Within r2SCAN meta-GGA, Mg₇Pd (R3̄m, rhombohedral) is found to have an optical reflectivity R at 450 nm of 82 %, an optical reflectivity R at 550 nm of 83 %, an optical reflectivity R at 633 nm of 82 % and an optical reflectivity R at 650 nm of 82 %. Ir₅AuZn₆ (Immm, orthorhombic) was studied in r2SCAN meta-GGA, where its formation energy from the elements equals -0.20 eV per atom.